Computed values

[SevenNet-l3i5 (machine-learned potential)] LaYGa2O6 [R32]: maximum zone-centre phonon frequency ω_max of the modelled cell = 663.8 cm-1
[r2SCAN] Al6AsP2Sb3 [Cm]: maximum zone-centre phonon frequency ω_max of the modelled cell = 409.3 cm-1, alloy formation enthalpy from the R3m parent compounds Al2AsSb and Al2PSb = -0.358 meV/atom
[PBEsol] LiAlC [F-43m]: maximum zone-centre phonon frequency ω_max of the modelled cell = 686.7 cm-1
[RPBE] ReO3-type MoO3 [Pm-3m]: maximum zone-centre phonon frequency ω_max of the modelled cell = 933.9 cm-1
[PBE] Hg2ZnCdTe4 [I-42m]: maximum zone-centre phonon frequency ω_max of the modelled cell = 158.3 cm-1, alloy formation enthalpy from the P-4m2 parent compounds HgZnTe2 and HgCdTe2 = -1.269 meV/atom
[PET-OMat-S (machine-learned potential)] NiRuAl2 [P4/mmm]: maximum zone-centre phonon frequency ω_max of the modelled cell = 398.8 cm-1
[r2SCAN] M'-LuTaO4: maximum zone-centre phonon frequency ω_max of the modelled cell = 821.2 cm-1
[PBE] CuAgBr2 [P-4m2]: maximum zone-centre phonon frequency ω_max of the modelled cell = 140.9 cm-1
[PET-OMAD-S (machine-learned potential)] Ge4Se3S, sheet: maximum zone-centre phonon frequency ω_max of the modelled cell = 295.2 cm-1, E_mix (reference: GeSe and GeS sheets of the same type) = 3.520 meV/atom
[PBEsol] LiNbO3-type MgTiO3: maximum zone-centre phonon frequency ω_max of the modelled cell = 780.4 cm-1
[PBE] vacancy-ordered double perovskite Cs2TeBr6 [Fm-3m]: maximum zone-centre phonon frequency ω_max of the modelled cell = 183.3 cm-1
[r2SCAN] rock salt ScN [Fm-3m]: maximum zone-centre phonon frequency ω_max of the modelled cell = 550.3 cm-1